First-principles data

At the HISS level, MgSbSe2I (C2/m, No. 12) shows a calculated E_gap of 2.2 eV.
According to HSE06 hybrid DFT, SnGaCuTe4 (I-4, No. 82) (cell parameters taken from CuAlSnTe4) has a calculated minimum direct band gap of 1.187 eV.
At the GGA-PBEsol level, W2VTi (F-43m, No. 216) shows an incompressibility of 231 GPa.
At the GGA-PBEsol level, D022 Al3Ti (remark: without LO-TO splitting) shows a highest Γ-point phonon frequency of 350 cm^-1.
According to MACE-MPA-0 (machine-learned potential), Ba4SeTe3 (Pmmm, No. 47) has a formation energy of -1.9 eV/atom.
According to AM05, In3Ge2Bi2 (C2/m, No. 12) has a near-Fermi-level density of states (DOS, window half-width ≈ 0.2 eV) of 0.396 states/eV per atom.
At the HSE06 hybrid DFT level, Hf2Ge (I4/mcm, No. 140) (uniaxial [110] strain of +1%) shows a lowest q = 0 optical phonon frequency ν_opt (minus sign if imaginary) of 76.12 cm^-1.
At the DFT-LDA level, Al4NbZr (P6/mmm, No. 191) shows a near-Fermi-level density of states (DOS, window half-width ≈ 0.4 eV) of 0.714 states/eV per atom and an ω_max(Γ) of the simulation cell of 403.7 cm^-1.
At the MS0 level, NbTa2C2Si (I4mm, No. 107) (cell parameters taken from Ta2VC2Si) shows a near-Fermi-level density of states (DOS, window half-width ≈ 0.2 eV) of 0.220 states/eV per atom.
At the HSE06 hybrid DFT level, NiCuBa2Ge6 (Amm2, No. 38) (pressure: 8 GPa) shows a calculated E_gap of 0.0 eV.
At the DFT-LDA level, ZnCu2CdBa (F222, No. 22) shows a near-Fermi-level density of states (DOS, window half-width ≈ 0.4 eV) of 0.504 states/eV per atom.
According to GGA-PBEsol, AlAu6Mo (P4/mmm, No. 123) (remark: not the ground state) has a c13 of 160.5 GPa, a c33 of 181.9 GPa, a c44 of 48.93 GPa, a largest local magnetic moment (spin contribution) of 1.720 μ_B, an isotropic Poisson ratio (VRH) of 0.426 and a longitudinal sound velocity vl (polycrystalline) of 3.516 km/s.